Computed values

Task: estimate the optB88-vdW//rev-vdW-DF2 result for the reaction TaI2* + H* → TaI* + HI* on N-terminated ε-TaN(10-11) (remark: the same calculation in rev-vdW-DF2 missed its lab check; no saddle, and the path may rise further).
Answer: energy of the proposed path's top above the separately adsorbed reactants 2.94 eV

Task: estimate the optB88-vdW//rev-vdW-DF2 result for the elementary step MoO2I2* + Si* → MoO2I* + SiI* on Mo(321) (remark: the same calculation in rev-vdW-DF2 missed its lab check; no saddle, and the path may rise further; the top lies below the separated reactants or products).
Answer: energy of the proposed path's top above the separately adsorbed reactants 1.40 eV

Task: estimate the r2SCAN+rVV10//rev-vdW-DF2 result for the reaction of adsorbed WBr with adsorbed H to give adsorbed W and adsorbed HBr on the Si-terminated (112) surface of tetragonal WSi2 (remark: the same calculation in rev-vdW-DF2 missed its lab check; no saddle was found on the path; the top lies below the separated reactants or products).
Answer: energy of the proposed path's top above the separately adsorbed reactants 3.15 eV